First-principles data

## In$_3$GaAsSb$_3$ (space group Pmm2, #25)
PET-OMat-S (machine-learned potential) results
Voigt–Reuss–Hill shear modulus: 21.65 GPa
E$_{VRH}$: 55.17 GPa